DFT results

1. Al4AgCo3 [P4/mmm], at 3 GPa: DFT-r2SCAN relative change in volume ΔV/V0 -1.852 %
2. NiRbO6I [P312], at 3 GPa: DFT-HSE06 relative change in volume ΔV/V0 -4.939 %